Formula, Case, Theory, C–Hf–N angle [degrees], Minimum Cl-Hf-Cl angle [degrees], Largest Cl–Hf–Cl bond angle [degrees], Smallest angle subtended at hafnium by its chlorine and nitrogen neighbours [degrees], Largest Cl–Hf–N bond angle [degrees]
gaseous HfCl3(dmp)⁻, "doublet, anion of: trichloro(3-dimethylaminopropyl)hafnium", ωB97X-D3(BJ), 75, 98, 125, 81, 153